Compound & Symmetry & System & Method & Remark & Result \\
\hline
VAlO$_3$ & R$\bar{3}$, #148 & - & GGA-PBEsol & - & density of states within about 0.2 eV of the Fermi level 0.547 states/eV per atom; spin polarisation near the Fermi level 99.67 %; largest spin moment on one atom 1.453 μB \\
Hf5Sb4 & P63/mcm & W substituting for Hf (14-fold site), 1 in 20 & PET-OMAD-S (machine-learned potential) & - & substitution energy 2.36 eV \\
(11$\bar{2}$0) GaAlO$_3$ surface & R3c, #161 & 9.7 Å film & HSE06@PBE & - & ionization energy 8.37 eV \\
ordered Mg$_{0.75}$Zn$_{0.25}$SiN$_2$ & P1, #1 & - & GGA-PBEsol & - & mean electron mass 0.35 m_e \\
(111) cuprite cuprous oxide surface & - & 7.3 Å film & GGA-PBEsol & - & mean distance to the nearest neighbour 1.830 Å; distance between the film's outermost nuclei 6.190 Å; shortest distance between two atoms 1.813 Å \\
ordered In$_{0.5}$Ga$_{0.5}$AlO$_3$ & R3, #146 & - & PBE+D3 & - & volume 9.9 Å³/atom \\
Al$_2$GaAs$_3$ & Imm2, #44 & - & GFN1-xTB (tight binding) & - & volume 22.4 Å³/atom \\
(110) NbW$_2$CrP$_2$ surface & P4mm, #99 & 4.5 Å film & r2SCAN meta-GGA & doubtful & density of states within about 0.2 eV of the Fermi level 0.590 states/eV per atom \\